{"formula": "rhombohedral CuCrF₆", "sg": "R-3", "xc": "r2SCAN+U", "energy above the hull (EAH) [meV per atom]": 0.0, "density ρ [g/cc]": 4.31}
{"formula": "trigonal CaSnTeO₆", "sg": "P312", "xc": "DFT-r2SCAN", "energy above the hull (EAH) [meV per atom]": 0.0, "E_coh [eV/atom]": 4.69, "density ρ [g/cc]": 5.25, "DFT+SOC formation energy [eV/atom]": -1.937}